DFT results

triclinic ScSe2 in No. 2, nanosheet, 3-layer slab; SCAN+rVV10; electron affinity (EA): 4.70 eV
V2CdBr6, neutral vanadium-on-Br antisite (next to 3 V) in a sheet, simulation box of 27 atoms; LDA (remark: not the ground state; doubtful); electron affinity (EA): 4.27 eV
rhombohedral Be2Zn3Se5 in No. 160, (11-20) face, film thickness 5.8 Å; vdW-DF2; electron affinity (EA): 4.03 eV
monoclinic Mo3S2Se3Te in No. 8, nanosheet, number of layers: 1; HISS (remark: doubtful); electron affinity (EA): 3.58 eV
monoclinic SrGaTaO5 in No. 15, (110) face, film thickness 10.4 Å; N12-SX; electron affinity (EA): 1.39 eV
SrInAlTe4, (100) surface slab, approximately 12 Å thick, indexed in the ordered unit cell, with S on the outermost Te sites; v2-sregTM; electron affinity (EA): 4.01 eV
GaB2P3 in Imm2, (100) surface, 6.7 Å film; HISS; electron affinity (EA): 4.56 eV
monoclinic Cu2SiS3 in Cc, (010) surface, 16.6 Å film; LDA; electron affinity (EA): 4.81 eV
ilmenite NiTiO3 in No. 148, (11-20) face, film thickness 7.5 Å; LDA+U (remark: not the ground state); electron affinity (EA): 4.65 eV
wolframite-type ScTaO4, (110) face, film thickness 7.3 Å; HSE06; electron affinity (EA): 2.65 eV
In5AsSb4 in I-4, (100) surface, 5.1 Å film; WC; electron affinity (EA): 4.15 eV
orthorhombic ordered Mg0.5Zn0.5Te in No. 62, (100) face, film thickness 11.2 Å; N12-SX; electron affinity (EA): 3.70 eV
AcAt3, (0001) surface slab, thickness ~12 Å, I replacing the outermost At atoms; PBEsol; electron affinity (EA): 3.18 eV
monoclinic RhSbO4 in No. 14, (010) face, film thickness 9.2 Å; PBEsol; electron affinity (EA): 6.00 eV
In2Ga4Te5Se, nanosheet; PBEsol (remark: doubtful); electron affinity (EA): 3.63 eV
PbB2Se4 in I422, (100) surface, 14.8 Å film; HSE06; electron affinity (EA): 3.72 eV
monoclinic C3N2H4I in No. 12, nanosheet, 2-layer slab; LDA; electron affinity (EA): 3.23 eV
orthorhombic YWN3 in No. 63, (001) face, film thickness 9.0 Å; r2SCAN+rVV10+SOC; electron affinity (EA): 4.88 eV
triclinic CuCo2As2O8 in No. 2, (001) face, film thickness 18.7 Å; r2SCAN; electron affinity (EA): 6.30 eV
trigonal RaCd2P2 in No. 164, (11-20) face, film thickness 6.6 Å; PBEsol; electron affinity (EA): 3.37 eV
monoclinic InGa2AlO6 in No. 15, (001) face, film thickness 10.4 Å; HISS; electron affinity (EA): 4.17 eV
hexagonal FrPbCO3F in No. 187, (11-20) face, film thickness 10.8 Å; N12-SX; electron affinity (EA): 1.30 eV
trigonal TlCdSbBr6 in No. 149, (11-20) face, film thickness 7.1 Å; HSE06; electron affinity (EA): 3.33 eV
rhombohedral In2Al3P4Sb in No. 160, (11-20) face, film thickness 8.2 Å; r2SCAN; electron affinity (EA): 4.03 eV